Computed values

PBEsol run on Zn2CdO3 (Cm), +1.5% uniaxial strain along [100] finished: strain energy per atom = 0.754 meV per atom, uniaxial stress (tension positive) = 1.379 GPa
PET-OMat-S (machine-learned potential) run on Ga2SeS, 2D slab, +2% uniaxial strain along a shortest lattice vector, other dimensions held finished: strain energy per atom = 2.493 meV per atom, in-plane uniaxial stress (+ tensile, − compressive) = 1.331 N/m
PBE run on SnSiO4 (Cc), -1.5% uniaxial strain along [100], other dimensions held finished: strain energy per atom = 1.148 meV per atom, uniaxial stress (tension positive) = -0.866 GPa
PBE run on Mo6Ta (Fmmm), +1% uniaxial strain along [010] (remark: doubtful) finished: strain energy per atom = 1.368 meV per atom